When CH3OH adsorbed on Co/Si-terminated CoSi(100) is calculated with detailed balance with unit sticking on rev-vdW-DF2 (remark: this method missed its lab check on binding energies), the log10 of the desorption rate constant in s⁻¹ (200 °C) is 8.2, the log10 of the desorption rate constant in s⁻¹ (300 °C) is 9.5 and the log10 of the desorption rate constant in s⁻¹ (400 °C) is 10.4.